With GGA-PBEsol, we obtain for monoclinic Pt₂FeNi₂Si₂ (C2/m, No. 12) (spins 120° spiral) a total magnetic moment per atom of 0.00 Bohr magnetons per atom. With r²SCAN, we obtain for monoclinic Sr₂UCu₂S₅ (C2/m, No. 12) (+3% uniaxial strain along [001]) a total magnetic moment per atom of 0.20 Bohr magnetons per atom. With HISS, we obtain for tetragonal FeCo₂Ni (I4̄m2, No. 119) (+0.8% biaxial strain in the (001) plane) (remark: doubtful: the cells may be in different spin or electronic states, so their differences needn't come from the stated change) a total magnetic moment per atom of 1.99 Bohr magnetons per atom. Calculations on orthorhombic Cr₂Pd₂AgAu₃ (Fmmm, No. 69) with r²SCAN+rVV10 yield a total magnetic moment per atom of 1.07 Bohr magnetons per atom. Calculations on K2NiF4-type La₂NiO₄ (+1.8% shear strain between [100] and [001]) with BEEF-vdW (remark: not the ground state) yield a total magnetic moment per atom of 0.18 Bohr magnetons per atom. With BLYP, we obtain for cubic NaCrF₆ (Fm3̄m, No. 225) a total magnetic moment per atom of 0.12 Bohr magnetons per atom. Calculations on Rb3ErV2O8 (P-3m1) (+2.4% biaxial strain in the (11-20) plane, other dimensions held) with TM (remark: not the ground state) yield a total magnetic moment per atom of 0.21 Bohr magnetons per atom. Calculations on tetragonal NbRu₂Fe (P4/mmm, No. 123) with MS1 yield a total magnetic moment per atom of 1.08 Bohr magnetons per atom. Calculations on tetragonal MnCuCo₄Sn₂ (P4/mmm, No. 123) (+1.5% biaxial strain in the (001) plane, other dimensions held) with r²SCAN (remark: doubtful: it relaxed to a cell whose proportions differ from the given one's by over 8%) yield a total magnetic moment per atom of 1.01 Bohr magnetons per atom. Calculations on rock salt plutonium monoarsenide with GGA-PBEsol yield a total magnetic moment per atom of 2.48 Bohr magnetons per atom. When it is measured, the saturation moment per atom is 0.175 μB (NaCl type, extrapolated to 0 K). With mTASK, we obtain for rhombohedral Li₂MgCoN₂ (R3m, No. 160) (remark: not the ground state) a total magnetic moment per atom of 0.50 Bohr magnetons per atom. Calculations on orthorhombic V₂B₂C (Cmcm, No. 63) with GGA-PBE yield a total magnetic moment per atom of 0.00 Bohr magnetons per atom. With GGA-PBEsol, we obtain for full-Heusler MnCo₂Si (-2.4% biaxial strain in the (001) plane) a total magnetic moment per atom of 1.25 Bohr magnetons per atom. In the lab, unstrained MnCo2Si (L2_1 Heusler, Fm-3m) shows a saturation moment per atom of 1.25 μB. With rev-vdW-DF2, we obtain for orthorhombic TaWV₂S₈ (Pmm2, No. 25) (spins ferromagnetic) a total magnetic moment per atom of 0.10 Bohr magnetons per atom. With EV93, we obtain for tetragonal SrMnSb₂ (P4/nmm, No. 129) a total magnetic moment per atom of 0.00 Bohr magnetons per atom. With WC, we obtain for tetragonal PuGa (I4/mmm, No. 139) a total magnetic moment per atom of 2.70 Bohr magnetons per atom. Calculations on hexagonal MnCN₂ (manganese(II) carbodiimide) (P6₃/mmc, No. 194) (on the lattice of CoCN2) with r²SCAN-L yield a total magnetic moment per atom of 0.80 Bohr magnetons per atom. Calculations on cubic Ni₈N (Fm3̄m, No. 225) (+0.5% uniaxial strain along [001]) with GGA-PBEsol yield a total magnetic moment per atom of 0.25 Bohr magnetons per atom. Calculations on cubic MgTiFe₄ (F4̄3m, No. 216) (+1% uniaxial strain along [111], other dimensions held) with GGA-PBEsol (remark: doubtful) yield a total magnetic moment per atom of 0.90 Bohr magnetons per atom. Calculations on tetragonal Rb₂MoOCl₅ (I4mm, No. 107) (+1% biaxial strain in the (110) plane) with OFR2 yield a total magnetic moment per atom of 0.11 Bohr magnetons per atom. With HISS, we obtain for tetragonal CoNi₄ (I4/m, No. 87) (+3% shear strain between [110] and [001]) a total magnetic moment per atom of 0.97 Bohr magnetons per atom. Calculations on cubic Mn₂Co₂₁B₆ (Fm3̄m, No. 225) (+0.75% biaxial strain in the (001) plane) with GGA-PBEsol yield a total magnetic moment per atom of 0.87 Bohr magnetons per atom. Calculations on cubic ZrCo₂Ga (Fm3̄m, No. 225) (on the lattice of ZrPd2Ga) with r²SCAN yield a total magnetic moment per atom of 0.54 Bohr magnetons per atom. With HISS, we obtain for rhombohedral Mn₂CrTiS₆ (R3, No. 146) (remark: not the ground state) a total magnetic moment per atom of 1.20 Bohr magnetons per atom.